Computed values

CdSnTe3 in R3m, (11-20) surface, 4.4 Å film
functional: r2SCAN
valence band maximum below the vacuum level: 5.26 eV

In3Al3As2Sb4 in P3m1, no. 156, V_Al[0] (site 2 of 3), 48-atom cell, from the pure elements
functional: LDA
remark: doubtful: it includes the strain energy of another functional's geometry
E_f: 2.92 eV

(0 0 1) La2SO6 surface in C2/c, no. 15, 16.1 Å film
functional: PET-OMAD-S (machine-learned potential)
surface formation energy: 0.49 J/m2

(0 0 1) C49 ZrSi2 surface, 5.5 Å film
functional: PBEsol
surface formation energy: 1.85 J/m2

HfWN2O2 in Pc, (010) surface, 5.0 Å film
functional: PBEsol
calculated band gap E_g: 2.37 eV

(1 1 0) InTe surface in C2/m, no. 12, 12.4 Å film
functional: PBEsol
⟨d_NN⟩: 2.899 Å
film thickness (nucleus to nucleus): 11.73 Å
separation of the closest pair of atoms: 2.884 Å

(1 0 0) ordered Cs0.5Rb0.5O surface in Imm2, no. 44, 4.2 Å film
functional: PBE+D4
remark: doubtful: it includes the strain energy of another functional's geometry
surface formation energy: 0.34 J/m2

(1 0 0) InAl2Sb3 surface in I-4m2, no. 119, 6.7 Å film
functional: r2SCAN
⟨d_NN⟩: 2.708 Å
film thickness (nucleus to nucleus): 5.124 Å
separation of the closest pair of atoms: 2.665 Å

Al5InP3As3 in Cm, no. 8, Si_As (site 2 of 2), 16.7% Si
functional: PBEsol
cell parameter a: 6.873 Å
lattice parameter b: 11.88 Å
c lattice constant: 6.968 Å
average nearest-neighbor distance at the 4-coordinate dopant site: 2.451 Å
relative variation of the volume per atom: -0.073 %

LaYO3 in P3m1, no. 156
functional: AM05
calculated max. energy gap near E_F: 4.021 eV
calculated energy gap between occupied and unoccupied states: 4.021 eV

ordered HfAsBr0.5I0.5 in Pmm2, no. 25, isolated sheet, 1 layer
functional: PBE+D3(BJ)
⟨d_NN⟩: 2.705 Å
geometric thickness (center to center of the outermost atoms): 5.995 Å
cell parameter a: 3.808 Å
lattice parameter b: 5.274 Å

ordered Sn0.25Si0.75 in R-3m, no. 166, V_Si[0] (next to 3 Si and 1 Sn), 32-atom cell, Si-rich
functional: LDA
remark: doubtful: it includes the strain energy of another functional's geometry
E_f: 1.13 eV

ordered SnGe0.5Si1.5N4 in Pm, no. 6, V_N[0] (site 7 of 8), 28-atom cell, from the pure elements
functional: PBE+D3(BJ)
remark: doubtful: it includes the strain energy of another functional's geometry
E_f: 1.15 eV

ordered Sn0.5Si0.5O2 in P-42_1m, no. 113, In_Sn, 1 in 4
functional: PBE
remark: doubtful
net μ_spin per cell: 0.356 μB
highest spin magnetic moment among all atomic sites: 0.073 μB

(1 0 0) ordered ZrSi0.5Ge0.5 surface in Pmn2_1, no. 31, 11.5 Å film
functional: r2SCAN+D3(BJ)
surface formation energy: 2.04 J/m2

ordered PtSe0.25S1.75, V_Pt[0] (next to 6 S) in a sheet, 36-atom cell
functional: PBE
remark: doubtful
valence band maximum below the vacuum level: 6.07 eV

ordered SnS0.5SeTe0.5 in P3m1, no. 156
functional: revPBE+D3(BJ)
DOS near E_F (about ±0.4 eV): 0.248 states/eV per atom

ordered CsSn2Cl2.5Br2.5 in Cm, no. 8
functional: PBEsol
ΔH_f: -1.44 eV/atom

(1 1 0) Mn2CoNi surface in P4/mmm, no. 123, 8.1 Å film
functional: CHGNet 0.3.0 (machine-learned potential)
surface formation energy: 1.20 J/m2

(1 1 0) RbAuO surface in I4/mmm, no. 139, 14.0 Å film
functional: HSE06@PBE
remark: doubtful: the step to a band edge, which was taken from another method's bands, may not hold here
EA: 1.51 eV

(1 1 0) B2 HfOs surface, 9.1 Å film
functional: PBEsol
surface formation energy: 2.84 J/m2

CaAl2SnO6 in R-3, no. 148
functional: SevenNet-0 (machine-learned potential)
ΔH_f: -2.63 eV/atom

ZrSnS4 in P2/m, no. 10, isolated sheet, 2 layers
functional: HSE06
EA: 6.14 eV

(0 0 1) C49-TiSi2 surface, 9.0 Å film
functional: PBE
WF: 4.50 eV
observed: TiSi2 (Fddd): work function 4 eV (approximate mid-value of reported values)